Task: estimate the r2SCAN result for CoNi<sub>2</sub>B (Cmcm).
Answer: field gradient Vzz (Co) 1.20 ×10²¹ V/m², field gradient's asymmetry (Co) 0.20, quadrupole coupling size (Co) 12.2 MHz, highest NQR line (Co) 2.60 MHz, field gradient Vzz (Ni) -2.10 ×10²¹ V/m² and field gradient's asymmetry (Ni) 0.80

Q: What does r2SCAN give for LuBiRu<sub>2</sub>O<sub>7</sub> (Imma)?
A: The field gradient Vzz (Lu) is -34.2 ×10²¹ V/m², the field gradient's asymmetry (Lu) is 0.18, the quadrupole coupling size (Lu) is 2889 MHz, the highest NQR line (Lu) is 617 MHz, the field gradient Vzz (Bi) is -9.85 ×10²¹ V/m² and the field gradient's asymmetry (Bi) is 0.84.

Task: estimate the r2SCAN result for MgZrO<sub>3</sub> (R3c).
Answer: field gradient Vzz (Mg) 0.60 ×10²¹ V/m², field gradient's asymmetry (Mg) 0.00, quadrupole coupling size (Mg) 2.88 MHz, highest NQR line (Mg) 0.865 MHz, field gradient Vzz (Zr) 5.50 ×10²¹ V/m² and field gradient's asymmetry (Zr) 0.00

Task: estimate the r²SCAN+rVV10 result for C20H16F2Ge (Cc).
Answer: field gradient Vzz (Ge) 5.97 ×10²¹ V/m², field gradient's asymmetry (Ge) 0.13, quadrupole coupling size (Ge) 28.3 MHz and highest NQR line (Ge) 4.71 MHz

Task: estimate the r²SCAN+U+rVV10 result for Ca<sub>2</sub>NiO<sub>3</sub>Br (P4/nmm).
Answer: field gradient Vzz (Br) 1.92 ×10²¹ V/m², field gradient's asymmetry (Br) 0.00, quadrupole coupling size (Br) 14.4 MHz and highest NQR line (Br) 7.18 MHz

Task: estimate the r2SCAN result for CaLaAgS<sub>3</sub> (Cmcm).
Answer: field gradient Vzz (Ag) 3.41 ×10²¹ V/m², field gradient's asymmetry (Ag) 0.14, field gradient Vzz (Ca) -1.91 ×10²¹ V/m², field gradient's asymmetry (Ca) 0.52, quadrupole coupling size (Ca) 1.89 MHz and highest NQR line (Ca) 0.393 MHz

Q: What does r2SCAN give for Y<sub>3</sub>Pd<sub>3</sub>InAl<sub>2</sub> (Amm2)?
A: The field gradient Vzz (In) is -2.86 ×10²¹ V/m², the field gradient's asymmetry (In) is 0.60, the quadrupole coupling size (In) is 53.4 MHz, the highest NQR line (In) is 8.63 MHz, the field gradient Vzz (Al) is 0.41 ×10²¹ V/m² and the field gradient's asymmetry (Al) is 0.68.

Task: estimate the r2SCAN result for Na2ScInSe4 (P2/m).
Answer: field gradient Vzz (Sc) 0.54 ×10²¹ V/m², field gradient's asymmetry (Sc) 0.06, quadrupole coupling size (Sc) 2.86 MHz, highest NQR line (Sc) 0.613 MHz, field gradient Vzz (In) 2.88 ×10²¹ V/m² and field gradient's asymmetry (In) 0.21

Task: estimate the r²SCAN+rVV10 result for Zr<sub>4</sub>PTe<sub>5</sub> (C2/m).
Answer: field gradient Vzz (P) -1.15 ×10²¹ V/m² and field gradient's asymmetry (P) 0.32

Task: estimate the r²SCAN+rVV10 result for AgAu<sub>2</sub>AlTe<sub>4</sub> (I-42m).
Answer: field gradient Vzz (Te) -13.5 ×10²¹ V/m² and field gradient's asymmetry (Te) 0.43

Task: estimate the r2SCAN result for SrLaSi<sub>4</sub>N<sub>7</sub> (P6<sub>3</sub>mc).
Answer: field gradient Vzz (Sr) 0.52 ×10²¹ V/m², field gradient's asymmetry (Sr) 0.00, quadrupole coupling size (Sr) 3.83 MHz, highest NQR line (Sr) 0.638 MHz, field gradient Vzz (La) -5.47 ×10²¹ V/m² and field gradient's asymmetry (La) 0.00

Task: estimate the r2SCAN result for WCrAl (P3m1).
Answer: field gradient Vzz (W) -13.4 ×10²¹ V/m², field gradient's asymmetry (W) 0.00, field gradient Vzz (Cr) 1.12 ×10²¹ V/m², field gradient's asymmetry (Cr) 0.00, quadrupole coupling size (Cr) 4.05 MHz and highest NQR line (Cr) 2.02 MHz